- bare TiN(100), tris(dimethylamino)(methyl)silane adsorbed, 1.16 nm² cell: transition-state theory on rev-vdW-DF2//r2SCAN+rVV10 (remark: not checked against measurements) activation energy for molecular desorption from the Arrhenius equation at 250 °C 0.87 eV, base-10 logarithm of the rate constant for desorption of the intact molecule in s⁻¹ at 150 °C 10.8, base-10 logarithm of the rate constant for desorption of the intact molecule in s⁻¹ at 250 °C 12.8
- clean Cu(111), reaction [C5H7O2]* + Zr(NMe2)4 → NMe2* + [C5H7O2]Zr(NMe2)3* (Zr(NMe2)4 = tetrakis(dimethylamido)zirconium) at a full inhibitor layer of acetylacetone (enol) (bound by Hacac → C5H7O2* + ½ H2; 2.7 per nm²), less one molecule per cell,, 1.48 nm² cell, gas at 10 Pa: transition-state theory on r2SCAN+rVV10 (remark: not checked against measurements; from a constrained structure, not a true saddle; with estimated vibrations) log10(forward TOF / s⁻¹) at 250 °C, without the back reaction 4.1